crystal	symmetry	system	method	remark	result
one Y atom on free-standing monolayer 1T-PtSe2 with two Se vacancies, one in each face and as close as they can be	-	-	RPBE on r2SCAN+rVV10 geometries	not checked against measurements; a trap on the path costs more to leave; leaving the opening costs more	energy barrier for passing through the monolayer from the landing site 0.68 eV
reaction Ru(dmbd)(CO)3* → Ru(dmbd)(CO)2* + CO* on Al-terminated RuAl(100) precovered with 1.2 dmbd per nm²	-	1.61 nm² cell, dmbd: 2,3-dimethylbutadiene	harmonic transition-state theory on rev-vdW-DF2	this method missed its lab check on clean surfaces' barriers; the barrier may be far too high, as the path may not begin at the reactant's lowest pose; the saddle has no imaginary mode on a rigid slab; may be too fast, as any rise to the separated fragments isn't counted	log₁₀ of the forward rate constant kf (s⁻¹) at 200 °C 1.8; log₁₀ of the forward rate constant kf (s⁻¹) at 300 °C 3.4; log₁₀ of the forward rate constant kf (s⁻¹) at 400 °C 4.6
the gas-phase ligand exchange MoHCp(CO)3 + Al(CH3)3 → MoH(CH3)(CO)3 + Al(CH3)2Cp	-	-	collision-limit rate theory on r2SCAN-D4//ωB97X-D3(BJ)	not checked against measurements; no saddle was found, and the real rate may be far lower	upper limit to log₁₀ k at 100 °C (high-pressure limit, k in cm³ molecule⁻¹ s⁻¹) -41.2; upper limit to log₁₀ k at 200 °C (high-pressure limit, k in cm³ molecule⁻¹ s⁻¹) -34.1; upper limit to log₁₀ k at 300 °C (high-pressure limit, k in cm³ molecule⁻¹ s⁻¹) -29.5; upper limit to log₁₀ k at 400 °C (high-pressure limit, k in cm³ molecule⁻¹ s⁻¹) -26.2
F-covered Si(110) with one adatom bound to each topmost Si	-	etch step F2(g) → F (on the site's own Si and its neighbour Si) + F (on the site's own Si), with the surface's Si-Si parted (the first reaction of F2 near the Si-Si back bond of (*Si)(*SiF)SiF2; once the site has reacted with 1 F2), 1.25 nm² cell	r2SCAN+rVV10	-	Δμz per cell (TS − initial surface, z pointing out of the surface) -0.04 e Å; net charge on the reacting Si atom at the transition state from Hirshfeld population analysis 0.30 e; μ⊥(products adsorbed) − μ⊥(initial surface) per cell, positive toward the vacuum -0.08 e Å
gaseous VO(NH2)2	-	name: diamidooxovanadium	binary-encounter-Bethe (BEB) theory on G0W0 levels//ωB97X-D3(BJ)	not checked against measurements	total electron ionization (EI) cross-section maximum 11.1 Å²; electron impact energy at maximum σ_ion 84 eV
the reactant complex of the gas-phase ligand exchange MoO2(C2H5)Br + Zn(C2H5)2 → MoO2(C2H5)2 + Zn(C2H5)Br	-	singlet	ωB97X-D3(BJ)	-	Zn–Br distance (bond formed in the reaction) 3.27 Å; Mayer bond order of the Zn–Br bond formed in the reaction 0.00
isolated Ir adatom at the B-type step (triangular microfacet) on Zr(0001)	-	-	transition-state theory on PBEsol	the same calculation in r2SCAN+rVV10 missed its lab check on barriers	jump rate per path parallel to the step at its foot, 25 °C 6.8e+10 s⁻¹
amorphous oxide of In and Ga in the atomic ratio 1:2	-	O atom (bonded to 2 In and 2 Ga at 1.86 to 2.55 Å), defect-free, quenched sample 8	LAK on r2SCAN geometries	such values missed their lab check; a learned potential made the glass	¹⁷O C_Q 3.84 MHz
V_O in amorphous In-Sn-Zn-O (In:Sn:Zn = 3:1:2 at. ratio)	-	Fermi level at the conduction band minimum, against ½O2	HISS	a learned potential made the glass; not checked against measurements	standard deviation of the formation energy over sites, charge state +2 0.59 eV
oxygen interstitial (O_i) in amorphous In-Zn oxide with In:Zn = 5:1	-	at a site where it rests at charge 0 as a peroxide ion, with O bonded to Zn at 2.02 Å, Zn at 2.04 Å, In at 2.26 Å, and O bonded to In at 2.14 Å, In at 2.15 Å	r²SCAN	a learned potential made the glass; not checked against measurements, and a related check on crystals missed; the RPA puts such levels lower in energy; one site in one model; includes a lasting rearrangement of the glass; in a larger cell the conduction band may take its electrons	E_CBM - E(0/-2) 0.36 eV
amorphous oxide of In and Zn in the atomic ratio 2:1	-	In atom (with a share of the trapped electrons; neighbours O at 2.20, 2.26, 2.30 and 2.53 Å; nearest metal Zn at 2.80 Å; 2.45 Å from the defect) at interstitial H (charge -1; as a hydroxyl; nearest metals In at 2.4 Å, In at 2.7 Å, In at 2.7 Å, In at 2.8 Å and Zn at 2.8 Å)	LAK on r2SCAN geometries	such values missed their lab check, which had only other elements; a learned potential made the glass; the structure isn't a minimum in HSE06; it may ionize in a larger cell; metals trap two of the electrons, and in HSE06 such forms are almost never as stable as charge +1	C_Q (e²qQ/h) of ¹¹⁵In -335 MHz; quadrupolar asymmetry parameter ηQ 0.56
wurtzite GaN	P63mc, #186	substitutional Mo impurity at the Ga site (Mo(Ga)), charge +1, spin 1, about C3v symmetry, nucleus: N with 1 Mo at 1.97 Å and 3 Ga at 1.98 to 1.99 Å, 1.97 Å from the atom with the most spin, mean of 3 alike	r2SCAN on HSE06 geometries	-	e²Qq/h (¹⁴N) -0.46 MHz; local spin population from Voronoi analysis 0.059 electrons
amorphous oxide of In and Ga in the atomic ratio 2:1	-	O atom (bonded to 2 In and 1 Ga; 2.96 Å from the defect) at an O vacancy holding one H (charge -1; as H on metal; the missing O was bonded to 2 In and 1 Ga; nearest metals Ga at 1.6 Å, In at 1.9 Å, In at 2.4 Å, In at 3.1 Å and Ga at 3.1 Å)	r²SCAN	not checked against measurements; a learned potential made the glass; metals trap two of the electrons, and in HSE06 such forms are almost never as stable as charge +1; without the cell's charged background, about 0.2 eV higher per unit of positive charge; with the core hole its sign may differ	initial-state ΔBE(O 1s) vs. the O mean in the defect-free film 0.03 eV; initial-state chemical shift of the O 1s XPS binding energy from the same atom's defect-free value -0.01 eV
hydroxylated hexagonal La2O3(0001) surface at a coverage of 10.0 OH nm⁻²	-	surface O atom (bonded to H and 2 La, and to Ti of the adsorbate; 0.1 Å above the adsorbate-free surface's top heavy atom) beside the adsorbed product of the step O-Ti(NMe2)3* + H2O → O-Ti(NMe2)2(OH)* + HNMe2 (earlier: Ti(NMe2)4 binds at O-H and loses NMe2 as HNMe2), coverage 0.83 per nm²	r2SCAN ΔSCF on r2SCAN+rVV10 geometries	its lab check passed, but had no case like this; one of several forms of this termination; the surface is metastable, as it has a lower form; the product may have lower forms; a little less sure, as it converged slowly	O 1s binding energy (referenced to the vacuum level of the adsorbate-free surface, calibrated to one measured line) 534.69 eV
bare monoclinic HfO2(-111)	-	reaction H2O → OH* + H* (dissociative adsorption), 1.31 nm² cell	transition-state theory on RPBE//r2SCAN+rVV10	r2SCAN+rVV10 missed its lab check on barriers; a lower path may exist	log10 of the rate constant (s⁻¹) for reaction from the adsorbed state at 100 °C 10.1; log10 of the rate constant (s⁻¹) for reaction from the adsorbed state at 200 °C 10.7; log10 of the rate constant (s⁻¹) for reaction from the adsorbed state at 300 °C 11.1; log10 of the rate constant (s⁻¹) for reaction from the adsorbed state at 400 °C 11.4
a-As2Se3	-	one CO molecule, at one cell's bottleneck, centred 2.23 Å from the nearest atom of the undisturbed glass, closest contact C to Se 3.00 Å	r2SCAN on r2SCAN+rVV10 geometries	not checked against measurements; a learned potential made the glass; a lower path may be missing	permeation energy barrier ΔE_perm (top of the easiest pathway through the glass, with the free gas as zero) 1.12 eV; diffusion barrier (highest point on the lowest-barrier path through the glass, relative to the lowest-energy site) 0.97 eV
amorphous In-Zn oxide (In:Zn = 1:1)	-	O atom (bonded to 2 In and 2 Zn; 3.13 Å from the defect) at an O vacancy (charge 0; the missing O was bonded to 3 In; nearest metals In at 2.0 Å, In at 2.3 Å, In at 2.6 Å, Zn at 3.2 Å and Zn at 3.3 Å)	HSE06 on r2SCAN geometries	such values missed their lab check; a learned potential made the glass; it may ionize in a larger cell	¹⁷O C_Q 2.84 MHz
InAlP2	P-4m2, #115	Co interstitial (Co(i)), in the growth that favours it most, with chemical potentials relative to the elements of -0.33 eV for Co	r2SCAN with HSE06 band edges	a lower state may be missing; not checked against measurements	formation energy at the VBM for charge state +2 0.54 eV; formation energy at the VBM for charge state +1 0.88 eV; formation energy at the VBM for charge state 0 2.41 eV; formation energy at the VBM for charge state -1 4.29 eV; defect formation energy E^f for a mid-gap Fermi level 2.01 eV
amorphous LaAlO3	-	one He atom	r2SCAN+rVV10	not checked against measurements; a learned potential made the glass; in some cells the top is approximate, as no saddle converged	permeation energy barrier ΔE_perm (top of the easiest pathway through the glass, with the free gas as zero), median value for 5 cells 1.20 eV; zero-point-corrected permeation barrier (maximum along the most favorable pathway through the glass, referenced to the isolated gas-phase species, median of 5 simulation cells) 1.26 eV
cubic Y2O3	Ia-3, #206	N-N pair (N(O)–N(O)), charge +3, spin 1/2, about C1 symmetry	PBEsol on HSE06 geometries	-	combined contribution of all nitrogen atoms to the net spin magnetisation 0.81 electrons; combined contribution of all oxygen atoms to the net spin magnetisation 0.08 electrons; combined contribution of all yttrium atoms to the net spin magnetisation 0.11 electrons
non-crystalline In–Ga–Zn oxide with [In]:[Ga]:[Zn] = 3:2:1	-	Ga atom (bonded to 5 O; 2.99 Å from the defect) at interstitial H (charge -1; as H on metal; nearest metals In at 1.8 Å, In at 1.9 Å, Ga at 2.9 Å, Ga at 3.0 Å and Ga at 3.1 Å)	LAK on r2SCAN geometries	such values missed their lab check; a learned potential made the glass; usually not the lowest form at this charge; includes a lasting rearrangement of the glass	⁷¹Ga quadrupole coupling constant (C_Q) -23.0 MHz
F-43m CdTe containing 4.5×10²⁰ cm⁻³ of Na_Cd defects (3.12% of Cd sites)	-	periodic array of neutral dopants, at the undoped r2SCAN+rVV10 lattice, no spin-orbit coupling	r²SCAN	the same calculation in HSE06 missed its lab check	theoretical Eg(doped) − Eg(undoped), taken between host-like band edges 0.052 eV
bare (111)-oriented rhodium surface	-	surface Rh atom (bonded to 9 Rh, and to C of the adsorbate; level with the adsorbate-free surface's top heavy atom; one of 3 alike) beside intact adsorbed CH3, coverage 1.01 per nm²	r2SCAN+rVV10	-	d_min(Rh–Rh) 2.66 Å; Rh-Rh bond length (max) 2.72 Å; Rh–C bond length to the adsorbate 2.23 Å
the aqueous oxidation of the Si-H bond of SiH2(SiH3)-H (a cluster model of silicon) by peracetic acid with HF	-	3 further explicit waters, etchant at 1 mol/L, its parts already together, one-step oxidation	r2SCAN-D4/SMD//B3LYP-D4	this method missed its lab check; the change with temperature is unreliable; another saddle is lower in this method	log10 k (Eyring, per bond, k in s⁻¹, 80 °C, 1 M preassociated etchant) -3.4
MoSi2	I4/mmm, #139	P bound to the Mo vacancy, P next to 7 Si and 1 Mo	r²SCAN	-	lowest of the three local vibrational mode energies of P (host atoms fixed) 34 meV; second-lowest of the three local vibrational mode energies of P (host atoms fixed) 35 meV; energy of the highest of the three local vibrational modes of P in a frozen host lattice 41 meV
TiN	Fm-3m, #225	Cd interstitial (Cd(i))	PBEsol on r2SCAN geometries	not checked against measurements; it pushes an atom of Ti off its site	solution energy of Cd relative to bulk Cd 14.24 eV
2-atom Sb nanocluster on the (101) face of α-cristobalite SiO2 carrying 2.4 Me3SiO groups/nm² and 2.4 OH groups/nm²	-	lowest form found, unreacted with the surface	r2SCAN+rVV10	this method missed its lab check; an atom lies within the surface; may include a change of the surface itself; includes the cost of raising sunken adatoms to the surface	Eb/n relative to isolated adatoms (positive = attractive) 1.34 eV; E_detach (one atom to an isolated adatom) 2.68 eV
F-43m GaP containing 7.7×10²⁰ cm⁻³ of Ge_P defects (3.12% of P sites)	-	periodic array of neutral dopants, at the undoped r2SCAN lattice, no spin-orbit coupling	r²SCAN	the same calculation in HSE06 missed its lab check	theoretical Eg(doped) − Eg(undoped), taken between host-like band edges -0.148 eV
ZrSiO4	I41/amd	N on O's site, charge +3, spin 1, about C1 symmetry, nucleus: Si with 4 O at 1.58 to 1.77 Å, 2.41 Å from the atom with the most spin	PBEsol on HSE06 geometries	this charge is never the stable one; a lower, rearranged state exists; the isotropic part lacks core polarization	²⁹Si a_iso -24.0 MHz; anisotropic ²⁹Si hyperfine constant b (A∥ = a + 2b) -2.53 MHz
silicon vacancy on the (103)-oriented surface of C11b-structured WSi2 terminated by both Si and W atoms	-	ideal cut	r²SCAN	this method missed its lab check on pure metals' adatoms; this ideal face wouldn't be stable in equilibrium	energy barrier to migration parallel to [010] 0.80 eV; barrier height for migration crosswise to [010] 1.57 eV
bare (110)-oriented molybdenum surface	-	C atom (bonded to 3 H and O; one of 4 alike) of intact adsorbed Ti(OMe)4, coverage 0.89 per nm²	PBEsol ΔSCF on r2SCAN+rVV10 geometries	its lab check passed, but had no case like this	C 1s core-level binding energy relative to EF (calibrated against one experimental peak) 286.13 eV
aqueous [TaO(H2SiO4)(OH)3(H2O)]²⁻	-	distorted octahedral, singlet, ligand bound by 1 O, protonated at O ×2; ligand, in any protonation state: silicate	B3LYP-D4/C-PCM with no outer waters	-	maximum harmonic frequency ω_max 3829 1/cm